The reaction Cl* + H* → HCl(g) (recombinative desorption) at the two atoms of one dimer (Ge-Cl and Ge-H) on otherwise clean Si(001)-2×1, with its top two layers of Ge (2.36 nm² cell) was studied in transition-state theory on RPBE//r2SCAN+rVV10 (remark: r2SCAN+rVV10 missed its lab check on barriers; the products lie above the transition state), where its decadic logarithm of the kinetic constant for passing over the barrier, k in s⁻¹, at 400 °C equals 2.8, its decadic logarithm of the kinetic constant for passing over the barrier, k in s⁻¹, at 600 °C equals 5.2, its decadic logarithm of the kinetic constant for passing over the barrier, k in s⁻¹, at 800 °C equals 6.7 and its decadic logarithm of the kinetic constant for passing over the barrier, k in s⁻¹, at 1000 °C equals 7.8.